{"compound": "Al3Hf", "space_group": "I4/mmm", "system": "suspended 1.05 nm diameter [100]-oriented nanowire, D022 structure, 20 atoms per repeat, as Al15Hf5, 300 K, current along the wire", "method": "PBEsol + non-self-consistent spin-orbit coupling on rescaled r2SCAN geometries", "remark": "not checked against measurements; partly reconstructed from the ideal cut", "ballistic-limit conductance (chemical potential shift Δμ = -0.2 eV) [G₀]": 5.80, "ballistic-limit conductance (chemical potential shift Δμ = -0.1 eV) [G₀]": 5.94, "ballistic-limit conductance (chemical potential shift Δμ = +0.1 eV) [G₀]": 6.11, "ballistic-limit conductance (chemical potential shift Δμ = +0.2 eV) [G₀]": 6.11}
{"compound": "OsSi", "space_group": "Pm-3m", "system": "suspended 0.94 nm diameter [100]-oriented nanowire, 16 atoms per repeat, as Os8Si8, 300 K, current along the wire", "method": "PBEsol on rescaled r2SCAN geometries", "remark": "not checked against measurements; functionals differ widely on its moments; its moments gain little, and may vanish with more k-points", "Sharvin conductance [G₀]": 8.72, "ballistic Landauer conductance per cross-sectional area G/A [×10¹⁵ S/m²]": 0.978, "(G_bal/A)/(G_bal/A)_bulk": 2.20, "relative conductivity σ/σ_bulk (constant-τ approximation, same τ for both)": 0.857}